First-principles data

According to r2SCAN-D4//ωB97X-D3(BJ), the gas-phase dissociation Hf(OtBu)4 → Hf(OtBu)3 + OtBu (remark: not checked against measurements) has a ΔE_diss(0 K) of 5.01 eV.
According to RPBE//r2SCAN+rVV10, the etch step (*O)2SiF2 + HF(g) + HF(g) → (*O)SiF3 + *OH + HF(g) (HF breaking the Si-O back bond, with a second HF as the proton's relay) on α-quartz SiO2(0001) with 9.7 × 10¹⁴ F atoms/cm² (in-plane cell area of 1.44 nm²) (remark: not checked against measurements; a better way to the gas may need less) has a desorption energy of the gas-phase product of 0.01 eV.
According to r2SCAN on r2SCAN+rVV10 geometries, 2H-WS2 (P63/mmc) with As on 1.56% of the S sites (5.7×10²⁰ cm⁻³) (bulk layered crystal, periodic array of neutral dopants, at the undoped r2SCAN+rVV10 lattice, no spin-orbit coupling) (remark: not checked against measurements) has a number of mobile holes per impurity atom of 1.
At the HSE06 on r2SCAN geometries level, an O atom (bonded to 1 In and 2 Ga; 3.18 Å from the defect) at an O vacancy (charge +2; the missing O was bonded to 2 In, 1 Ga and 1 Zn; nearest metals Ga at 1.7 Å, Zn at 2.1 Å, In at 2.4 Å, In at 2.5 Å and In at 3.5 Å) in amorphous In-Ga-Zn-O (In:Ga:Zn = 2:3:1) (remark: such values missed their lab check; a learned potential made the glass; includes a lasting rearrangement of the glass) shows a C_Q (e²qQ/h) of ¹⁷O of 4.48 MHz.
According to harmonic transition-state theory on rev-vdW-DF2, the reaction Al(CH3)2* + WO2Cl2* → Al(CH3)2Cl* + WO2Cl* on W(110) (remark: this method missed its lab check on barriers; a pose with a barely broken bond is lower; only an estimate, as no saddle converged) has a common logarithm of the rate constant of the forward reaction in s⁻¹ per site, at 200 °C and unit coverages of 11.2, a common logarithm of the rate constant of the forward reaction in s⁻¹ per site, at 300 °C and unit coverages of 11.3 and a common logarithm of the rate constant of the forward reaction in s⁻¹ per site, at 400 °C and unit coverages of 11.5.
At the HSE06-D3(BJ)//r2SCAN+rVV10 level, the reaction Ca* + 2 F* + 2 Hhfac(g) → Ca vacancy + Ca(hfac)2(g) + 2 HF(g) at a top Ca atom (originally bonded to 7 F) on (111) CaF2 surface (cell area 1.52 nm²) (remark: r2SCAN+rVV10 missed its lab check on which materials etch) shows a net reaction energy per atom removed of 4.69 eV.
According to PBEsol, an adsorbed Ga monomer on the p(2×2) buckled-dimer phase of clean Si(100) (remark: the same calculation in r2SCAN+rVV10 missed its lab check on barriers; the search for paths was incomplete; a saddle lies slightly off the traced path) has an adatom migration barrier for hopping in the most favourable direction of 0.427 eV.
According to r²SCAN, an In atom (bonded to 5 O; to 6 O without the defect; 3.37 Å from the defect) at an O vacancy holding one H (charge -1; as H on metal; the missing O was bonded to 2 In and 1 Ga; nearest metals In at 1.6 Å, In at 2.0 Å, In at 2.9 Å, In at 3.5 Å and Ga at 3.5 Å) in underdense amorphous InGaZnO4 of density 5.24 g/cm³ (remark: such values missed their lab check, which had only other elements; a learned potential made the glass; metals trap two of the electrons, and in HSE06 such forms are almost never as stable as charge +1) has a ¹¹⁵In C_Q of 282 MHz and a quadrupole asymmetry parameter η of 0.69.